First-principles data

Task: estimate the r2SCAN with HSE06 band edges result for a vacancy on the O sublattice in NdBi2O4I in #123 (remark: further charges may be stable).
Answer: unpaired electrons (charge +2) 0.00 and unpaired electrons (charge +1) 1

Q: What does r²SCAN give for the ScPdSi(100) surface in #62 (Sc termination above Pd)?
A: The work function is 2.74 eV.

Q: What does r2SCAN+rVV10 give for a chemically disordered alloy of PtS0.743Se1.257 in #164?
A: The mean nearest neighbour distances (Pt–Se) is 2.50 Å and the mean nearest neighbour distances (Pt–S) is 2.41 Å.

Q: What does r²SCAN give for the (110) surface of CuAs2O6 in C2/c (ending in O (out of AsO) over As (out of AsO) and 2 O)?
A: The empty surface states below conduction bottom is 0.35 eV and the tensile surface stress averaged over directions is 1.3 N/m.

Task: estimate the r²SCAN result for the MgIr2O6(001) surface in #136 (MgO2 termination above IrO2).
Answer: work function 4.32 eV

Task: estimate the HSE06 result for S on P's site in K5AuP2 in P63/mmc.
Answer: transition level above valence band (+1/0) 1.19 eV and transition level below conduction band (+1/0) 0.04 eV

Task: estimate the DD-RSH-CAM result for a vacancy on the P sublattice in ordered In0.5Al0.5P in #115.
Answer: transition level above valence band (-1/-2) 2.24 eV, transition level below conduction band (-1/-2) 0.14 eV, transition level above valence band (-2/-3) 2.35 eV and transition level below conduction band (-2/-3) 0.03 eV

Task: estimate the r²SCAN result for the La3Ag2In4(20-1) surface in #12 (La termination above Ag and, on the other side, Ag termination above LaIn).
Answer: mean surface energy 0.98 J/m² and mean tensile surface stress averaged over directions 0.3 N/m